First-principles data

| Crystal | Functional | Partial charge on the product's tantalum atom (Hirshfeld scheme) [e] |
|---|---|---|
| the gas-phase addition Ta((CH3)3CN)(N(CH3)2)3 + NH3 → Ta((CH3)3CNH)(N(CH3)2)3(NH2) | ωB97X-D3(BJ) | 0.72 |
| gas-phase addition Ta((CH3)3CN)(N(CH3)2)3 + H2 → TaH((CH3)3CNH)(N(CH3)2)3 | ωB97X-D3(BJ) | 0.65 |